PET-MAD-S 1.6+D3(BJ) (machine-learned potential) gives yttrium selenide fluoride (YSeF) (No. 194) a formation energy of -3.2 eV/atom.
r2SCAN meta-GGA gives the neutral N_i defect in GaInN2Sc4 (No. 187) (cell size N_atoms = 32) a density of states within about 0.4 eV of the Fermi level of 0.423 states/eV per atom.
BLYP predicts that the Pb_Al defect in AlInN4Y2 (No. 6) (1 of 4 replaced) (remark: doubtful: it includes the strain energy of another functional's geometry) has a substitution energy of 3.8 eV.
HSE06 hybrid DFT gives a neutral C-on-N antisite in MnHgC4N4S4 (P1) (28-atom cell, from the pure elements) (remark: doubtful: it includes the strain energy of another functional's geometry) a formation energy of 3.9 eV.
HSE12s predicts that CdCeCsSe3 (No. 63) (remark: doubtful) has a computed widest gap near the Fermi level of 3.141 eV and a computed gap between filled and empty levels of 3.141 eV. Experimentally, CdCeCsSe3 (Cmcm) has a band gap of 2.4 eV (orthorhombic).
GGA-PBEsol predicts that the (110) surface of potassium germanium fluoride (K2GeF6) (No. 225) (11.6 Å thick film) has an ionization potential of 8.6 eV.
optPBE-vdW gives the Ru_Fe defect in FeInPd6 (No. 123) (1 of 4 replaced) (remark: doubtful: it includes the strain energy of another functional's geometry) a substitution energy of 0.9 eV.
HSE06 hybrid DFT gives the (10-10) surface of Mg3ZnAl3Ge2 (P-62m) (11.7 Å film) a work function of 3.7 eV.
GGA-PBEsol predicts that AgAlSe4Sn (No. 74) has an onset of strong absorption (10 per μm) of 1.615 eV, a reflectance at 589 nm of 30.52 %, a refractive index at 589 nm of 3.370, an extinction coefficient at 589 nm of 0.552, a refractive index at 193 nm of 1.677 and an extinction coefficient at 193 nm of 2.148.
GGA-PBEsol gives CoFe2MnNi2 (No. 123) a lowest optical phonon at the zone centre (negative if imaginary) of 112.2 cm⁻¹.
GGA-PBEsol gives the (100) surface of CS3Y4 (No. 139) (8.1 Å thick film) a work function of 2.6 eV.
optB88-vdW gives Na4C4P3N (Fmm2) (remark: doubtful) a hole mass (harmonic mean over directions) of 1.564 m_e.
PET-MAD-S 1.6 (machine-learned potential) predicts that the neutral Vac_Tl defect in S3SeTaTl3 (No. 160) (32-atom supercell, referenced to the pure elements) has a formation energy of 1.4 eV.
r2SCAN meta-GGA gives the (11-20) surface of HfV3In2C2 (P3m1) (6.1 Å film) a mean distance to the nearest neighbour of 2.200 Å, a distance between the film's outermost nuclei of 4.980 Å and a shortest distance between two atoms of 1.882 Å.
BLYP gives Mo2Ta (No. 227) a density of states within about 0.4 eV of the Fermi level of 1.023 states/eV per atom.
PET-OMAD-S (machine-learned potential) predicts that BaPd2GaSb (P4/nmm) has a bulk modulus of 78 GPa.